DFT results

crystal & space group & system & functional & remark & isotropic ¹¹B hyperfine coupling a [MHz] & axial ¹¹B hyperfine coupling b (A∥ = a + 2b) [MHz] \\
\hline
h-boron nitride & P6_3/mmc & nitrogen-on-boron antisite defect (NB), at the measured lattice, charge +1, spin 1/2, about D3h symmetry, nucleus: B with 3 N at 1.44 to 1.46 Å, 5.0 Å from the atom with the most spin, mean of 6 alike & r²SCAN on HSE06 geometries & in a test radical the isotropic part was over 25% off the all-electron value & -0.46 & 0.17 \\